Calculated properties

According to transition-state theory on HSE06-D3(BJ)//r²SCAN+rVV10 with a CCSD(T) cluster correction, the reaction OH* + AcOH → OAc* + H2O (surface group's replacement) on α-cristobalite SiO2(101) with 4.9 single silanols per nm² (1.63 nm² cell) (remark: not checked against measurements) has a lg(r/s⁻¹) per vacant site for reaction from the gas phase at 100 °C and 1 Torr of -4.8, a lg(r/s⁻¹) per vacant site for reaction from the gas phase at 200 °C and 1 Torr of -3.7, a lg(r/s⁻¹) per vacant site for reaction from the gas phase at 300 °C and 1 Torr of -3.0, a lg(r/s⁻¹) per vacant site for reaction from the gas phase at 400 °C and 1 Torr of -2.5, a log10 surface reaction rate constant (s⁻¹, from the adsorbed state, 100 °C) of -4.6 and a log10 surface reaction rate constant (s⁻¹, from the adsorbed state, 200 °C) of -1.0.